DFT results

## Al2 Si2 Tb1 [P-3m1]
HISS results
remark: doubtful: the run may have ended in a false, metastable or unconverged electronic or spin state
density of states within about 0.2 eV of the Fermi energy: 0.790 states/eV per atom
DOS spin polarization near E_F: -80.36 %
largest local magnetic moment (spin contribution): 5.674 Bohr magnetons

## FeIn2S4 [I-42m], (101) surface, 4.9 Å film
PBEsol results
density of states within about 0.2 eV of the Fermi energy: 0.595 states/eV per atom
DOS spin polarization near E_F: -100 %
largest local magnetic moment (spin contribution): 3.091 Bohr magnetons